Calculated properties

Task: estimate the collision theory for hard spheres 5 Å across result for vapor-phase SiH<sub>2</sub> insertion into a bond of Al(CH<sub>3</sub>)<sub>2</sub>Cl producing Al(SiH<sub>2</sub>CH<sub>3</sub>)(CH<sub>3</sub>)Cl (remark: not checked against measurements; no saddle was found, and the real rate may be far lower; may be far slower at low pressure).
Answer: log10 of an upper limit on the rate constant (cm³ molecule⁻¹ s⁻¹) at 100 °C in the high-pressure limit -9.3, log10 of an upper limit on the rate constant (cm³ molecule⁻¹ s⁻¹) at 200 °C in the high-pressure limit -9.3, log10 of an upper limit on the rate constant (cm³ molecule⁻¹ s⁻¹) at 300 °C in the high-pressure limit -9.2 and log10 of an upper limit on the rate constant (cm³ molecule⁻¹ s⁻¹) at 400 °C in the high-pressure limit -9.2

Task: estimate the r²SCAN+rVV10//rev-vdW-DF2 result for CH<sub>4</sub>* → CH<sub>3</sub>* + H* on the Si-terminated tetragonal MoSi<sub>2</sub>(112) surface (remark: not checked against measurements).
Answer: reaction energy E<sub>rxn</sub>, non-interacting separate adsorbates -0.94 eV